Simulation summary

Within PBEsol, IrRh4 (10-11) (R-3m) (t_film = 4.6 Å) is found to have a density of states within about 0.2 eV of the Fermi level of 1.825 states/eV per atom.
Mn2AuC (11-20) (R-3m) (t_film = 4.3 Å) was studied in r2SCAN, where its density of states within about 0.2 eV of the Fermi level equals 0.446 states/eV per atom, its spin polarisation near the Fermi level equals -31.91 % and its largest spin moment on one atom equals 3.422 μB.
Within HSE03, La8CuSn2 (010) (P-1) (t_film = 6.4 Å) is found to have a density of states within about 0.2 eV of the Fermi level of 0.643 states/eV per atom.
Within TM, RhAs (Pnma) is found to have a density of states within about 0.2 eV of the Fermi level of 0.475 states/eV per atom.
PdNi5 (11-20) (P-6m2) (t_film = 7.6 Å) was studied in vdW-DF-C09, where its density of states within about 0.2 eV of the Fermi level equals 1.706 states/eV per atom, its spin polarisation near the Fermi level equals -80.35 % and its largest spin moment on one atom equals 0.812 μB.
The (100) surface of Y2RuF2 (I4/mmm) (7.0 Å film) was studied in PBEsol, where its density of states within about 0.2 eV of the Fermi level equals 0.184 states/eV per atom.
A (111) film of TiRh3 (about 13 Å thick) was studied in PBEsol, where its density of states within about 0.2 eV of the Fermi level equals 1.024 states/eV per atom.
YOs2Si2 (I4/mmm) was studied in LDA, where its density of states within about 0.2 eV of the Fermi level equals 0.576 states/eV per atom.